cubic Laves phase GdIr₂, (111) surface plane, a half layer of Ir termination above Gd by r2SCAN => electron work function 3.22 eV
C₂₆H₂₈CdN₄O₈ (space group P1̄, no. 2), (1̄11) surface plane, H termination above H (out of C₃H), C, HO (out of H₂O₂N), H (out of CH₃), CH₂ (out of CH₃), H, HO, HON (out of H₂O₂N), CH, H, CH₂, 3 C (out of C₃H), N, C₃H and 3 C, from the bulk band edges by HSE06 => EA 2.05 eV
Sc₂Te₃ (space group C2/m, no. 12), (010) surface plane, ScTe₂ termination above Sc₂Te₂ by r2SCAN+rVV10 => surface energy γ 0.50 J m-2
Y5Ge3C (space group P63/mcm), (10-10) surface, ending in Ge over Y by r2SCAN => surface energy γ 1.35 J m-2